## Sn$_{4}$TaS$_{6}$Se$_{4}$ [P3m1, no. 156]
rVV10 results
density of states within about 0.4 eV of the Fermi level: 0.225 states/eV per atom

## Sn$_{2}$In$_{3}$IrLa$_{3}$ [P$\bar{6}$2m, no. 189]
WC results
density of states within about 0.4 eV of the Fermi level: 0.443 states/eV per atom

## Mg$_{17}$Ba$_{2}$ [R$\bar{3}$m, no. 166], V$_{\mathrm{Ba}}^{0}$, 38 atoms per supercell
PBEsol results
density of states within about 0.4 eV of the Fermi level: 0.514 states/eV per atom

## Ti$_{5}$B$_{2}$Se [I4/mcm, no. 140], H$_{\mathrm{i}}^{0}$, 32 atoms per supercell
r²SCAN results
density of states within about 0.4 eV of the Fermi level: 0.929 states/eV per atom

## InCu$_{3}$Au$_{4}$ [C2/m, no. 12], V$_{\mathrm{Cu}}^{0}$ (next to 8 Au and 4 Cu), 32 atoms per supercell
AM05 results
density of states within about 0.4 eV of the Fermi level: 0.316 states/eV per atom

## RuPtO4 [P21/c], neutral O vacancy (next to 2 Pt and 1 Ru), 24-atom cell
OFR2 results
density of states within about 0.4 eV of the Fermi level: 0.523 states/eV per atom

## Pt$_{2}$B [P6$_{3}$/mmc, no. 194], Ga$_{\mathrm{Pt}}$, substituted fraction x = 1/16
HSE12s+SOC results
density of states within about 0.4 eV of the Fermi level: 0.313 states/eV per atom

## Au$_{2}$Ca$_{4}$Ge [R$\bar{3}$m, no. 166], Na$_{\mathrm{Ca}}$ (5-fold site), dopant: Na, 6.25%
r²SCAN results
density of states within about 0.4 eV of the Fermi level: 0.333 states/eV per atom

## Sr2PtCu3Ge4 [C222], Bi substituting for Ge (site 3 of 3), 1 in 12
HSEsol results
density of states within about 0.4 eV of the Fermi level: 0.334 states/eV per atom

## Sc2Ni6B [Fm-3m]
HSE06 results
remark: doubtful: the average over energy may be far from the value at the Fermi level itself, and can even change the other way
density of states within about 0.4 eV of the Fermi level: 0.404 states/eV per atom

## vanadium aluminium carbide MAX phase [P6$_{3}$/mmc, no. 194], Cu$_{\mathrm{V}}$, substituted fraction x = 1/16
r²SCAN results
density of states within about 0.4 eV of the Fermi level: 0.530 states/eV per atom

## AgPd$_{3}$ [Cmmm, no. 65], Cd$_{\mathrm{Pd}}$ (next to 4 Ag and 8 Pd), substituted fraction x = 1/27
PBEsol results
density of states within about 0.4 eV of the Fermi level: 1.012 states/eV per atom

## Fe2CrO5 [C2/c], neutral Fe vacancy, 48-atom cell
r²SCAN results
density of states within about 0.4 eV of the Fermi level: 0.406 states/eV per atom
spin polarisation near the Fermi level: -1.50 %
net spin moment of the cell: 1.545 μB
largest spin moment on one atom: 3.585 μB

## Nb$_{3}$Ta$_{5}$C$_{8}$ [R$\bar{3}$m, no. 166], N$_{\mathrm{C}}$ (site 1 of 4), dopant: N, 12.5%
r2SCAN+SOC results
density of states within about 0.4 eV of the Fermi level: 0.323 states/eV per atom

## Ni$_{4}$Ti$_{4}$Ge$_{3}$Si$_{5}$ [Pm, no. 6], Co$_{\mathrm{Ni}}$ (site 1 of 4), substituted fraction x = 1/8
HSE06 results
density of states within about 0.4 eV of the Fermi level: 0.392 states/eV per atom

## molybdenum diarsenide [Cmc2$_{1}$, no. 36]
PBEsol results
density of states within about 0.4 eV of the Fermi level: 0.261 states/eV per atom

## GaFe$_{5}$Ge$_{2}$ [I4/mmm, no. 139]
rev-vdW-DF2 results
density of states within about 0.4 eV of the Fermi level: 0.836 states/eV per atom
spin polarisation near the Fermi level: 3.65 %
largest spin moment on one atom: 2.355 μB

## IrRuMnGe [F$\bar{4}$3m, no. 216], V$_{\mathrm{Ru}}^{0}$, 32 atoms per supercell
r²SCAN results
density of states within about 0.4 eV of the Fermi level: 0.468 states/eV per atom
spin polarisation near the Fermi level: 77.29 %
net spin moment of the cell: 30.57 μB
largest spin moment on one atom: 3.796 μB

## xifengite (Fe$_{5}$Si$_{3}$)
AM05 results
density of states within about 0.4 eV of the Fermi level: 0.948 states/eV per atom
spin polarisation near the Fermi level: -32.25 %
largest spin moment on one atom: 1.662 μB
lab value: ordered moment = 1.05 μB (Mn5Si3 type, for Fe, one of two inequivalent Fe sites)

## MnGa4 [R-3m], Ta substituting for Mn, 1 in 6
HSE06 results
density of states within about 0.4 eV of the Fermi level: 0.179 states/eV per atom
spin polarisation near the Fermi level: 4.44 %
net spin moment of the cell: 1.133 μB
largest spin moment on one atom: 2.686 μB

## Ni$_{2}$SrGe [P6$_{3}$/mmc, no. 194], V$_{\mathrm{Ni}}^{0}$, 32 atoms per supercell
LDA results
density of states within about 0.4 eV of the Fermi level: 0.623 states/eV per atom

## SnIr$_{6}$Sc$_{5}$ [C2/m, no. 12], Nb$_{\mathrm{Sc}}$ (site 2 of 3), substituted fraction x = 1/10
HSE06 results
density of states within about 0.4 eV of the Fermi level: 0.211 states/eV per atom

## ScLuMgB$_{6}$ [P$\bar{6}$m2, no. 187]
HSE06 results
density of states within about 0.4 eV of the Fermi level: 0.157 states/eV per atom
shear modulus (Hill average): 181.2 GPa
Young's modulus (Hill average): 406.3 GPa
highest zone-centre vibration of the computed cell: 822.6 cm⁻¹
Poisson's ratio (Hill average): 0.121
longitudinal speed of sound in a polycrystal: 8.703 km/s

## W$_{3}$V$_{2}$C$_{2}$N$_{3}$ [P3m1, no. 156], S$_{\mathrm{N}}$ (next to 6 W), substituted fraction x = 1/12
HSE06 results
density of states within about 0.4 eV of the Fermi level: 0.207 states/eV per atom

## Al$_{3}$Pd$_{4}$Hf [R$\bar{3}$m, no. 166], Zr$_{\mathrm{Hf}}$, substituted fraction x = 1/4
HSE06 results
density of states within about 0.4 eV of the Fermi level: 0.363 states/eV per atom

## GaFe$_{8}$Sc$_{3}$ [Cm, no. 8], Pt$_{\mathrm{Fe}}$ (site 1 of 4), substituted fraction x = 1/24
HSE06 results
density of states within about 0.4 eV of the Fermi level: 0.440 states/eV per atom
spin polarisation near the Fermi level: -34.42 %
net spin moment of the cell: 52.46 μB
largest spin moment on one atom: 2.975 μB

## CuMg$_{7}$O$_{8}$ [P4/mmm, no. 123], V$_{\mathrm{Mg}}^{0}$ (site 2 of 4), 64 atoms per supercell
PBEsol results
density of states within about 0.4 eV of the Fermi level: 0.147 states/eV per atom

## GeSi4C4Sn [Cm], neutral C vacancy (4-fold site), 30-atom cell
r2SCAN+D3(BJ) results
density of states within about 0.4 eV of the Fermi level: 0.133 states/eV per atom

## NiPt$_{5}$Fe$_{6}$ [Immm, no. 71], V$_{\mathrm{Fe}}^{0}$ (next to 4 Fe, 2 Ni and 6 Pt), 36 atoms per supercell
r²SCAN results
density of states within about 0.4 eV of the Fermi level: 0.628 states/eV per atom
spin polarisation near the Fermi level: -49.77 %
net spin moment of the cell: 60.34 μB
largest spin moment on one atom: 3.249 μB

## NbW2SnS8 [P3m1], neutral S vacancy (site 4 of 8), 36-atom cell
rVV10 results
density of states within about 0.4 eV of the Fermi level: 0.200 states/eV per atom

## Mo$_{5}$W$_{3}$ [Im$\bar{3}$m, no. 229], C$_{\mathrm{i}}^{0}$, 32 atoms per supercell
r2SCAN+SOC results
density of states within about 0.4 eV of the Fermi level: 0.558 states/eV per atom

## GaZn$_{3}$Pt$_{4}$Ca$_{2}$ [P$\bar{4}$m2, no. 115], V$_{\mathrm{Pt}}^{0}$ (site 2 of 3), 30 atoms per supercell
HSE06 results
density of states within about 0.4 eV of the Fermi level: 0.288 states/eV per atom